formula; space group; case; measured; functional; remark; result
TiTaCV; R3m; -; -; SCAN; doubtful: it includes the strain energy of another functional's geometry; ΔE_f -0.34 eV atom⁻¹
C40 moly disilicide; -; -; a = 4.596, c = 6.55 Å (β, CrSi2 type), density = 6.32 g/cm³ (β, CrSi2 type); GGA-PBEsol; -; "lattice parameter along the a axis 4.574 Å; unit cell dimension c 6.566 Å; crystal density 6.368 g cm⁻³; average nearest-neighbor distance 2.551 Å"
CdZnSeTe; P3m1; -; -; GGA-PBEsol; -; V/N 28.1 A^3/atom
germanium(IV) selenide (GeSe2); -; freestanding sheet; -; HSE; -; theoretical direct gap E_g,dir 1.801 eV
Sr6Gd2W3O18; R-3m; -; -; PBE+U; -; V/N 14.8 A^3/atom
zirconium(IV) molybdate (ZrMo2O8); -; freestanding sheet, in-plane uniaxial ε = +1.6%, ⊥ shortest lattice translation; -; GGA-PBEsol; -; m_e* 0.64 mₑ
L12 Cu3Ag; -; ε_biax = +1% in the (001) plane; -; EAM (force field); -; V/N 13.3 A^3/atom
wurtzite ZnO; P63mc; -; bulk modulus = 142.6 GPa (wurtzite); GGA-PBE; -; bulk modulus K 127 GPa
HgTl2Te4; I-4; -; -; GGA-PBEsol; -; V/N 34.6 A^3/atom
GeSiS4; I-4; -; -; RPBE; -; m_e* 1.61 mₑ
LiBiCl6; R-3; -; -; PET-MAD-S 1.6 (machine-learned potential); -; V/N 25.4 A^3/atom
PdPtSn2; Pmn2_1; -; -; GGA-PBEsol; -; "lattice parameter along the a axis 3.954 Å; unit-cell parameter b 6.109 Å; unit cell dimension c 6.331 Å; crystal density 11.70 g cm⁻³; average nearest-neighbor distance 2.659 Å; shortest bond length from Pd to its first coordination sphere 2.654 Å"
AuGaO2; P3m1; on the lattice of AgGaO2; -; DFT-LDA; -; mean Fermi speed 1.317 10⁵ m/s
ZrSnS2Se2; P3m1; +2% uniaxial strain along [1-100]; -; DFT-LDA; -; V/N 23.0 A^3/atom
SnHfSSe3; P3m1; -; -; PET-MAD-S 1.6+D3(BJ) (machine-learned potential); -; V/N 25.0 A^3/atom
CdHgPCl; Pmm2; -; -; PBE+D3(BJ); without LO-TO splitting; highest Γ-point phonon frequency 372 cm-1
TiTa2Nb3N6; P3m1; -0.8% biaxial strain in the (0001) plane; -; r²SCAN; -; lattice strain perpendicular to the (0001) planes 0.265 %
Nb2CN; R-3m; +1.2% biaxial strain in the (0001) plane; -; DFT-LDA; -; "lattice parameter along the a axis 3.147 Å; unit cell dimension c 30.07 Å; crystal density 8.187 g cm⁻³; average nearest-neighbor distance 2.197 Å; shortest bond length from Nb to its first coordination sphere 2.189 Å; distance from Nb to its farthest first-shell neighbor 2.222 Å"
TaWMoN3; R3; -; -; GGA-PBEsol; doubtful: the average over energy may be far from the value at the Fermi level itself, and can even change the other way; average DOS within approximately ±0.2 eV of the Fermi level 0.471 states/eV per atom
Zr2GeSiS2; P-4m2; ε_biax = +1.6% in the (001) plane; -; PET-OMat-S (machine-learned potential); -; V/N 17.9 A^3/atom
Cu6GaBi; P-6m2; ε_biax = -1% in the (0001) plane; -; GGA-PBE; -; "lattice parameter along the a axis 5.617 Å; unit cell dimension c 4.258 Å; crystal density 9.419 g cm⁻³; average nearest-neighbor distance 2.602 Å; shortest bond length from Bi to its first coordination sphere 2.792 Å; distance from Bi to its farthest first-shell neighbor 2.809 Å"
TaNb2AsO10; Pm; -; -; GGA-PBEsol; -; theoretical band-gap energy 0.19 eV
Sn3GeSi2N8; Pm; external pressure of 4 GPa; -; r²SCAN; doubtful; hole conductivity effective mass (directional harmonic mean) 1.573 mₑ
KCoO2; I-4; ε_biax = -1.5% in the (001) plane; unstrained KCoO2 (tetragonal, P4/nmm): density = 3.65 g/cm³ (powder, directly measured, not X-ray density); GGA-PBE; -; "lattice parameter along the a axis 5.678 Å; unit cell dimension c 7.504 Å; crystal density 3.570 g cm⁻³; average nearest-neighbor distance 2.062 Å; shortest bond length from K to its first coordination sphere 2.739 Å; distance from K to its farthest first-shell neighbor 2.739 Å"